DFT results

| Crystal | Symmetry | System | Theory | Energy to exchange two nearby atoms [eV] |
|---|---|---|---|---|
| Fe7Co | Im-3m | Co and Fe on each other's sites, charge: 0 | DFT-r2SCAN | -0.07 |